When Cu4SnBi (F-43m) is calculated with DFT-PBEsol, the compression modulus is 109 GPa.

When TaS₂H (No. 160) is calculated with MACE-MPA-0+D3(BJ) (machine-learned potential), the compression modulus is 53 GPa.